Calculations on Ga3SiCP3 [Pm] with DFT (PBEsol) yield a volume of 17.1 A^3/atom.
With DFT (r2SCAN), we obtain for the (100) surface of HfZrAg [I4mm] (8.0 Å film) a theoretical VBM–CBM gap of 0.00 eV.
With evGW0@r²SCAN, we obtain for α-Zn3P2 [P42/nmc] a theoretical largest gap near EF of 1.108 eV and a theoretical HOMO-LUMO gap of 1.108 eV. As measured, it has a band gap of 1.5 eV.
With WC, we obtain for the (110) facet of disodium peroxide [No. 64] (slab thickness = 10.7 Å) an E_vac − E_CBM of 1.19 eV.
With DFT (PBEsol), we obtain for the (0001) facet of Sr₂PtIn₆ [No. 164] (slab thickness = 12.6 Å) (remark: doubtful) a DOS within ~0.2 eV of EF of 0.738 states/eV per atom.
With MS-PBEl, we obtain for the (101̄1) facet of RuPt₂Al₄ [No. 166] (slab thickness = 10.8 Å) a work function Φ of 4.35 eV.
Calculations on Ga2Se5 [I4/m] with DFT (r2SCAN) yield a volume of 25.3 A^3/atom.
With DFT (r2SCAN), we obtain for the (110) facet of Mg₂NbPd₃ [No. 123] (slab thickness = 6.2 Å) a DOS within ~0.2 eV of EF of 0.537 states/eV per atom.